Computed values

| formula | symmetry | functional | result | experiment |
|---|---|---|---|---|
| Al2Sn2O7 | C2/c | HSE06 | calculated smallest direct gap 4.03 eV; density 4.72 g/cm^3; formation energy with respect to competing phases 132 meV atom⁻¹ | - |
| ZnFeRhO4 | Imma | r2SCAN+U | calculated smallest direct gap 1.16 eV | - |
| ordered Ba₁.₅Sr₁.₅SbN | No. 194 | HSE06 | calculated smallest direct gap 1.34 eV | - |
| Ga4 Sb2 Sn1 Te1 | No. 121 | r²SCAN | calculated smallest direct gap 0.36 eV | - |
| La2 O6 S1 | No. 15 | r²SCAN | calculated smallest direct gap 5.49 eV | band gap = 5.3 eV (monoclinic) |
| B1 Be1 Li1 O3 | No. 2 | PBE0 | calculated smallest direct gap 9.01 eV; density 2.44 g/cm^3; formation energy with respect to competing phases 10 meV atom⁻¹ | - |
| As1 F5 | No. 194 | HSE06 | calculated smallest direct gap 7.63 eV | - |
| defect chalcopyrite HgAl₂Te₄ | - | HSE06 | calculated smallest direct gap 1.92 eV | - |
| Cd1 Cu1 Ga1 S3 | No. 8 | HSE06 | calculated smallest direct gap 1.41 eV; density 4.51 g/cm^3; formation energy with respect to competing phases 29 meV atom⁻¹ | - |
| Li2Ni3F8 | P4332 | r2SCAN+U | calculated smallest direct gap 4.95 eV | - |
| Cd5 O1 S4 | No. 36 | r2SCAN+rVV10 | calculated smallest direct gap 1.15 eV | - |
| Be1 Hg3 S4 | No. 121 | HSE06 | calculated smallest direct gap 1.39 eV; calculated band gap with SOC 1.38 eV; density 6.87 g/cm^3; formation energy with respect to competing phases 33 meV atom⁻¹ | - |
| BaAl2Te4 | P4/nbm | HSE06 | calculated smallest direct gap 2.26 eV | - |
| Ag1 Al1 Mg2 S4 | No. 121 | HSE06 | calculated smallest direct gap 3.78 eV | - |
| Ag2 Ge1 Se1 Te2 | No. 36 | HSE06 | calculated smallest direct gap 0.71 eV | - |
| Be1 Mg1 P4 Sn2 | No. 82 | r2SCANh | calculated smallest direct gap 2.06 eV; calculated band gap with SOC 1.95 eV; density 3.69 g/cm^3; formation energy with respect to competing phases 31 meV atom⁻¹ | - |